Computed values

We ran r²SCAN+rVV10 on Ba2Mg2As2O in P6_3/mmc and found that its occupation n_5p per Ba atom is 5.9, its centre of gravity of the occupied Ba 5p states with respect to the top of the valence band is -12.55 eV, its occupation n_4s per As atom is 1.8, its centre of gravity of the occupied As 4s states with respect to the top of the valence band is -9.29 eV, its occupation n_4p per As atom is 4.9 and its centre of gravity of the occupied As 4p states with respect to the top of the valence band is -1.19 eV.
We ran r²SCAN+rVV10 on KPtCl6 in C2/c and found that its occupation n_3p per K atom is 6.0, its occupied K 3p band center relative to the Fermi level is -11.55 eV, its occupation n_5d per Pt atom is 7.9, its occupied Pt 5d band center relative to the Fermi level is -3.90 eV, its occupation n_3p per Cl atom is 5.3 and its occupied Cl 3p band center relative to the Fermi level is -1.91 eV.
We ran r²SCAN on Ag2InBS4 in I-4 and found that its occupation n_4d per Ag atom is 9.8, its centre of gravity of the occupied Ag 4d states with respect to the top of the valence band is -3.18 eV, its occupation n_5s per In atom is 1.0, its centre of gravity of the occupied In 5s states with respect to the top of the valence band is -6.77 eV, its occupation n_5p per In atom is 1.6 and its occupation n_2p per B atom is 2.3.
We ran r²SCAN on SrMgRhSn2 in P4/nmm and found that its occupation n_4d per Rh atom is 8.6, its occupied Rh 4d band center relative to the Fermi level is -2.28 eV, its occupation n_5s per Sn atom is 1.6, its occupied Sn 5s band center relative to the Fermi level is -7.46 eV, its occupation n_5p per Sn atom is 3.3 and its occupied Sn 5p band center relative to the Fermi level is -2.35 eV.
When SiSeS in Cmmm is calculated with r²SCAN+rVV10, the occupation n_3p per Si atom is 2.2, the occupation n_4p per Se atom is 4.4, the centre of gravity of the occupied Se 4p states with respect to the top of the valence band is -2.30 eV, the occupation n_3p per S atom is 4.5 and the centre of gravity of the occupied S 3p states with respect to the top of the valence band is -2.85 eV.
When Ti2Pt2In in P4_2/mnm is calculated with r²SCAN, the occupation n_3d per Ti atom is 2.8, the occupied Ti 3d band center relative to the Fermi level is -2.20 eV, the occupation n_5d per Pt atom is 8.9, the occupied Pt 5d band center relative to the Fermi level is -4.05 eV, the occupation n_5s per In atom is 1.2 and the occupied In 5s band center relative to the Fermi level is -6.23 eV.
We ran r²SCAN on Zn4Ga4Al in I4/mmm and found that its occupation n_3d per Zn atom is 10, its occupied Zn 3d band center relative to the Fermi level is -7.89 eV, its occupation n_4s per Ga atom is 1.3, its occupied Ga 4s band center relative to the Fermi level is -5.94 eV, its occupation n_4p per Ga atom is 2.4 and its occupied Ga 4p band center relative to the Fermi level is -4.48 eV.
We ran r²SCAN on Hf2Ir5Ga in Pbam and found that its occupation n_5d per Hf atom is 3.0, its occupied Hf 5d band center relative to the Fermi level is -3.69 eV, its occupation n_5d per Ir atom is 7.9, its occupied Ir 5d band center relative to the Fermi level is -3.18 eV, its occupation n_4s per Ga atom is 1.1 and its occupied Ga 4s band center relative to the Fermi level is -7.78 eV.
When Ni2ZnGa in Fm-3m is calculated with r²SCAN, the occupation n_3d per Ni atom is 9.0, the occupied Ni 3d band center relative to the Fermi level is -2.01 eV, the occupation n_3d per Zn atom is 9.9, the occupied Zn 3d band center relative to the Fermi level is -7.67 eV, the occupation n_4s per Ga atom is 1.3 and the occupied Ga 4s band center relative to the Fermi level is -7.74 eV.
When Tl2UO2F4 in C2/m is calculated with r²SCAN+rVV10, the occupation n_6s per Tl atom is 1.8, the centre of gravity of the occupied Tl 6s states with respect to the top of the valence band is -1.96 eV, the occupation n_6p per Tl atom is 0.4, the centre of gravity of the occupied Tl 6p states with respect to the top of the valence band is -3.39 eV, the occupation n_6d per U atom is 1.6 and the centre of gravity of the occupied U 6d states with respect to the top of the valence band is -3.70 eV.
We ran r²SCAN+U on CaFeP2O7 in P2_1/c and found that its occupation n_3d per Fe atom is 6.2, its centre of gravity of the occupied Fe 3d states with respect to the top of the valence band is -3.22 eV, its occupation n_3p per P atom is 1.1, its centre of gravity of the occupied P 3p states with respect to the top of the valence band is -6.94 eV, its occupation n_2p per O atom is 5.1 and its centre of gravity of the occupied O 2p states with respect to the top of the valence band is -4.56 eV.
When C12H14F3NO4SSn in P-1 is calculated with r²SCAN+rVV10, the occupation n_2p per N atom is 3.5, the centre of gravity of the occupied N 2p states with respect to the top of the valence band is -4.24 eV, the occupation n_1s per H atom is 0.7, the centre of gravity of the occupied H 1s states with respect to the top of the valence band is -5.22 eV, the occupation n_5s per Sn atom is 1.7 and the centre of gravity of the occupied Sn 5s states with respect to the top of the valence band is -4.07 eV.